Calculated properties

Compound & Symmetry & Theory & Remark & ZrS–ZrSe mixing energy (P4/nmm endmembers as reference) [meV atom⁻¹] \\
\hline
S3 Se1 Zr4 & I4mm, no. 107 & r²SCAN & doubtful & 16.48 \\
S1 Se3 Zr4 & I4mm, no. 107 & SOGGA & doubtful & 17.08 \\